Zn2SeTe (P-4m2), substitutional antimony impurity at the selenium site (SbSe), 1/8 substitution
functional: MACE-MPA-0+D3(BJ) (machine-learned potential)
substitution energy: 1.75 eV

Ca3NiAl3Si2(10-10) surface (P-62m), t_film = 11.8 Å
functional: BLYP
work function: 2.13 eV

CaIn2Ir4Sn4(001) surface (I-42m), t_film = 14.5 Å
functional: HSE
remark: doubtful: it includes the strain energy of another functional's geometry
surface energy: 1.69 J/m2

InGa3P2Sb2 (C2)
functional: HSE
calculated widest gap near the Fermi level: 1.239 eV
calculated gap between filled and empty levels: 1.239 eV

Mo5Cr4 (I4/mmm), neutral chromium vacancy (VCr), supercell size: 27 atoms
functional: r²SCAN
remark: doubtful
density of states within about 0.4 eV of the Fermi level: 0.734 states/eV per atom

HfTa2Nb2C5 (C2/m), neutral carbon vacancy (VC) (next to 1 Hf, 3 Nb and 2 Ta), supercell size: 30 atoms
functional: r²SCAN
density of states within about 0.4 eV of the Fermi level: 0.321 states/eV per atom

CaZnGe(11-20) surface (P6_3/mmc), t_film = 8.5 Å
functional: r²SCAN
ionization energy: 3.67 eV

YAlCO (R-3m), substitutional nitrogen impurity at the carbon site (NC), 1/8 substitution
functional: HSE
calculated widest gap near the Fermi level: 1.057 eV
calculated gap between filled and empty levels: 0.000 eV